{"formula": "WO3(001) grown on CsS(101)", "xc": "r²SCAN+rVV10 with HSE06 band edges", "barrier height for holes going from the film to the substrate [eV]": -1.92, "barrier height for electrons going from the substrate to the film [eV]": -2.96}
{"formula": "KrF2(112) grown on AlO2H(100)", "xc": "r²SCAN+rVV10 with HSE06 band edges", "barrier height for holes going from the film to the substrate [eV]": -2.59, "barrier height for electrons going from the substrate to the film [eV]": -5.80}
{"formula": "MgF2(101) on top of SrSb2O6(10-11), fit 2", "xc": "r²SCAN+rVV10", "interfacial work of separation [J/m^2]": 0.869, "minimum distance across the interface d_min [Å]": 2.03, "interface dipole potential step ΔV [eV]": 0.368}
{"formula": "In0.1875Ga0.8125As/AlAs0.0625P0.9375 on GaAs(001)", "xc": "HSE06+SOC", "barrier height for electrons going from the first layer to the second layer [eV]": -0.120, "barrier height for holes going from the first layer to the second layer [eV]": 0.956, "computed band gap of the first layer [eV]": 1.03, "computed band gap of the second layer [eV]": 1.87}
{"formula": "Fm-3m CaTe(100) on P-3m1 SrMg2As2(0001)", "xc": "r²SCAN+rVV10 with HSE06 band edges", "barrier height for holes going from the film to the substrate [eV]": -0.503, "barrier height for electrons going from the substrate to the film [eV]": -0.337}
{"formula": "P63/mmc BN(0001) on R-3m RbLaO2(10-14), fit 2", "xc": "r²SCAN+rVV10", "interfacial work of separation [J/m^2]": 0.350, "minimum distance across the interface d_min [Å]": 3.25, "interface dipole potential step ΔV [eV]": -0.0440}
{"formula": "Ru on Cd2SeTe(110)", "xc": "r²SCAN with HSE06 band edges", "remark": "this method failed a lab check: a barrier's change between two contacts on one III–V crystal; this method failed a lab check: a barrier's change between two nitrides or other such compounds on Si or Ge", "Schottky barrier to the conduction band [eV]": -0.108, "Schottky barrier to the valence band [eV]": 1.20}
{"formula": "Zr2W3Si", "sg": "P4332", "case": "(310) facet", "xc": "r2SCAN", "surface energy [J/m^2]": 2.61}
{"formula": "I41/a SrWO4(001) on Cmce Bi2TeO6(010)", "xc": "r²SCAN+rVV10 with HSE06 band edges", "barrier height for holes going from the film to the substrate [eV]": -1.15, "barrier height for electrons going from the substrate to the film [eV]": 1.83}
{"formula": "CaF2(111) grown on BaSe(100)", "xc": "r²SCAN+rVV10 with HSE06 band edges", "barrier height for holes going from the film to the substrate [eV]": -4.84, "barrier height for electrons going from the substrate to the film [eV]": 1.99}
{"formula": "TaW4", "sg": "C2/m", "case": "(010) facet", "xc": "r2SCAN", "surface energy [J/m^2]": 3.40}
{"formula": "CdTe(110) on top of HgI2(001)", "xc": "r²SCAN+rVV10", "interfacial work of separation [J/m^2]": 0.201, "minimum distance across the interface d_min [Å]": 3.49, "interface dipole potential step ΔV [eV]": 0.107}
{"formula": "Fm-3m Li3Sb(111) on Fm-3m Mg2Ge(111)", "xc": "r²SCAN+rVV10 with HSE06 band edges", "barrier height for holes going from the film to the substrate [eV]": -0.0463, "barrier height for electrons going from the substrate to the film [eV]": 0.561}
{"formula": "Im-3m Fe(110) on Pm-3m KMgF3(100), fit 3", "xc": "r²SCAN+rVV10 with HSE06 band edges", "remark": "this method failed a lab check: a barrier's change between two metals on one substrate", "Schottky barrier to the conduction band [eV]": 4.26, "Schottky barrier to the valence band [eV]": 5.54}
{"formula": "Al5C3N(0001) on top of AlInP2(112) [zincblende (110)]", "xc": "r²SCAN+rVV10", "interfacial work of separation [J/m^2]": 0.552, "minimum distance across the interface d_min [Å]": 2.13, "interface dipole potential step ΔV [eV]": -1.04}
{"formula": "CdInSn2O6", "sg": "R3", "xc": "r2SCAN", "bulk modulus B [GPa]": 147}
{"formula": "Ca3MgHf3ZrO12", "sg": "R3", "xc": "r2SCAN", "cell volume per atom [Å³/atom]": 13.0}
{"formula": "KBr(100) on top of rhombohedral GeTe(11-20)", "xc": "r²SCAN+rVV10", "interfacial work of separation [J/m^2]": 0.210, "minimum distance across the interface d_min [Å]": 3.26, "interface dipole potential step ΔV [eV]": -0.534}
{"formula": "LaZn(110) contact to cubic C(110)", "xc": "r²SCAN+rVV10 with HSE06 band edges", "remark": "this method failed a lab check: a barrier's change between two metals on one substrate", "Schottky barrier to the conduction band [eV]": 4.18, "Schottky barrier to the valence band [eV]": 1.13}
{"formula": "LiH(100) grown on LiCoO2(0001), fit 3", "xc": "r²SCAN+rVV10 with HSE06 band edges", "barrier height for holes going from the film to the substrate [eV]": 1.39, "barrier height for electrons going from the substrate to the film [eV]": 1.10}
{"formula": "P63mc CdS(10-10) on Pbam Pb3O4(110)", "xc": "r²SCAN+rVV10", "interfacial work of separation [J/m^2]": 0.379, "minimum distance across the interface d_min [Å]": 2.23, "interface dipole potential step ΔV [eV]": 0.703}
{"formula": "NaY13Mg4Zr2Os2Rh18", "sg": "P4/mmm", "xc": "r2SCAN", "cell volume per atom [Å³/atom]": 18.6}
{"formula": "Ta4AlC3(0001) on top of Sb2Te3(0001)", "xc": "r²SCAN+rVV10", "minimum distance across the interface d_min [Å]": 2.75, "interface dipole potential step ΔV [eV]": 0.661}
{"formula": "Pt(111) on La2O3(0001) (A-type sesquioxide structure)", "xc": "r²SCAN+rVV10", "remark": "this method failed a lab check: a work of adhesion's change between two substrates", "angle of contact [degrees]": 110}
{"formula": "Ag(110) contact to In2O3(110)", "measured": "Ag on In2O3: Schottky barrier for electrons = 0.22 eV (single crystal, melt-grown, cleaved in ultrahigh vacuum)", "xc": "r²SCAN+rVV10 with HSE06 band edges", "remark": "this method failed a lab check: a barrier's change between two metals on one substrate", "Schottky barrier to the conduction band [eV]": -0.00415, "Schottky barrier to the valence band [eV]": 2.61}
{"formula": "C2/c Pd5B2(100) on P42/mnm SnO2(101)", "xc": "r²SCAN+rVV10", "minimum distance across the interface d_min [Å]": 1.39, "interface dipole potential step ΔV [eV]": -0.672}
{"formula": "Li2ZrF6(10-10) on top of AgTaF6(102)", "xc": "r²SCAN+rVV10", "interfacial work of separation [J/m^2]": 0.390, "minimum distance across the interface d_min [Å]": 2.02, "interface dipole potential step ΔV [eV]": -0.936}
{"formula": "YScO3", "sg": "R3c", "measured": "YScO3 (amorphous): band gap = 6.0 eV (film)", "xc": "DD-RSH-CAM with spin-orbit coupling", "computed Eg [eV]": 7.54}
{"formula": "CaF2(110) grown on LaOS(201)", "xc": "r²SCAN+rVV10 with HSE06 band edges", "barrier height for holes going from the film to the substrate [eV]": -5.56, "barrier height for electrons going from the substrate to the film [eV]": 1.42}
{"formula": "MoSi2(001) contact to YOF(0001)", "xc": "r²SCAN+rVV10 with HSE06 band edges", "remark": "this method failed a lab check: a barrier's change between two metals on one substrate", "Schottky barrier to the conduction band [eV]": 2.08, "Schottky barrier to the valence band [eV]": 4.57}
{"formula": "ordered BaHf0.5Ti0.5O3", "sg": "Fm-3m", "measured": "BaHf0.5Ti0.5O3 (alloy, amorphous): optical gap = 4.6 eV (film, direct allowed transition fit, spectroscopic ellipsometry)", "xc": "HSE06", "computed direct band gap [eV]": 3.99, "computed Eg (with SOC) [eV]": 3.96}
{"formula": "BaF2(111) grown on TeO2(110)", "xc": "r²SCAN+rVV10 with HSE06 band edges", "barrier height for holes going from the film to the substrate [eV]": -2.90, "barrier height for electrons going from the substrate to the film [eV]": 1.81}